DFT results

revPBE gives the (010) surface of Mo2C (Pbcn) (9.1 Å film) a density of states within about 0.2 eV of the Fermi level of 0.703 states/eV per atom.